Q: What does r2SCAN+rVV10 give for SnZn$_2$SiAs$_4$ (1 1 0) [I$\bar{4}$, No. 82]?
A: The surface energy γ is 0.85 J m⁻².

Q: What does HSE give for LaAuO2 [P63/mmc]?
A: The formation energy per atom is -2.26 eV per atom.

Q: What does r²SCAN give for TlDy$_2$N [P6$_3$/mmc, No. 194]?
A: The minimum anti-site pair energy is 3.44 eV.

Q: What does r²SCAN give for Al$_8$Pt$_6$Mg (11$\bar{2}$3) [R$\bar{3}$, No. 148]?
A: The vacuum work function is 4.29 eV.

Q: What does r²SCAN give for WLu$_2$O$_6$ [P2/c, No. 13]?
A: The density is 9.75 g/cm³, the signed distance to the hull of all other phases (positive above) is -48 meV/atom and the cohesive energy is 7.02 eV per atom.

Q: What does r2SCAN+rVV10 give for BiLi$_3$Te$_3$ [R$\bar{3}$, No. 148]?
A: The total magnetic moment per atom is 0.00 μ_B/atom.

Task: estimate the r²SCAN result for delta-Al$_3$Pd$_2$.
Answer: theoretical E$_g$ 0.00 eV

Q: What does r2SCAN+rVV10 give for Cr5Ge3C [P63/mcm]?
A: The formation energy per atom is 0.01 eV per atom.

Q: What does r²SCAN give for Ni$_{31}$Ca [I4/mmm, No. 139]?
A: The density is 8.86 g/cm³, the signed distance to the hull of all other phases (positive above) is 75 meV/atom, the cohesive energy is 4.51 eV per atom and the Fermi-level density of states is 1.23 per eV per atom.

Q: What does GGA-PBEsol give for the gold titanium nitride AuTi5N4 [P63/mmc]?
A: The density is 7.58 g/cm³, the signed distance to the hull of all other phases (positive above) is 28 meV/atom and the Fermi-level density of states is 0.62 per eV per atom.

Q: What does vdW-DF3-opt2 give for Zr$_2$AsTe$_2$ (0001) [R$\bar{3}$m, No. 166]?
A: The surface energy γ is 0.21 J m⁻².

Q: What does r2SCAN+rVV10 give for MnI2 [P-3m1]?
A: The total magnetic moment per atom is 0.00 μ_B/atom.

Q: What does r2SCAN+rVV10 give for Ag4TeS5 [P-1]?
A: The total magnetic moment per atom is 0.00 μ_B/atom.

Task: estimate the r²SCAN result for YLu$_7$Gd$_8$O$_{24}$ [P$\bar{1}$, No. 2].
Answer: atomic volume 13.8 Å^3/atom

Q: What does r²SCAN give for Nb2SiC [P63/mmc]?
A: The density is 6.74 g/cm³, the signed distance to the hull of all other phases (positive above) is 65 meV/atom, the cohesive energy is 6.88 eV per atom and the Fermi-level density of states is 0.30 per eV per atom.

Task: estimate the r²SCAN result for ordered Hf$_{0.5}$Zr$_{0.5}$Os [Fm$\bar{3}$m, No. 225].
Answer: shear modulus 119 GPa and Young's modulus (Y) 305 GPa

Q: What does r²SCAN give for Na2Sn2Ge2O7 [P-3]?
A: The density is 4.62 g/cm³, the signed distance to the hull of all other phases (positive above) is -7 meV/atom and the cohesive energy is 4.53 eV per atom.

Q: What does HSEsol give for Cd$_4$GeS$_6$ [Cc, No. 9]?
A: The formation energy per atom is -0.66 eV per atom.

Task: estimate the HSE result for BaSiP$_2$ [C2/c, No. 15].
Answer: theoretical minimum vertical gap between the valence and conduction bands 1.45 eV and theoretical E$_g$ (with SOC) 1.44 eV

Q: What does HSE06 with spin-orbit coupling where it matters, at 300 K give for AlN [F$\bar{4}$3m, No. 216] (carriers: electrons)?
A: The m*$_{DOS}$,e (HSE06) is 0.77 m_e.

Q: What does r²SCAN give for ZnCd$_2$Te$_3$ [Cc, No. 9]?
A: The formation energy per atom is -0.56 eV per atom.

Q: What does G0W0 with the Bethe-Salpeter equation (from r2SCAN) give for Ti$_3$PtBa$_4$O$_{12}$ [R$\bar{3}$m, No. 166] (remark: estimated for the indirect exciton, with the direct one at 2.93 eV)?
A: The theoretical optical bandgap at the G0W0/BSE level is 2.80 eV.

Q: What does r2SCAN+U give for cubic MnCsF$_3$?
A: The atomic volume is 16.3 Å^3/atom.

Task: estimate the r²SCAN result for antiperovskite Mn3CuN [Pm-3m].
Answer: minimum anti-site pair energy 1.10 eV